Simulation summary

tetragonal Pd9Al2Sn [P4/mmm, tetragonal] by DFT (r2SCAN) => average QTAIM charge of Pd -0.48 e, average QTAIM charge of Al 1.74 e, average QTAIM charge of Sn 0.87 e
C3H4N2OS [P21/c] by r2SCAN+rVV10 shifted to the HSE06 gap => refractive index in the long-wavelength limit 1.82, electronic part of the relative permittivity (εel) 3.33, index of refraction n for 589 nm light 1.87, long-wavelength birefringence 0.414, birefringence at a wavelength of 589 nm 0.455, Abbe number (νd) 27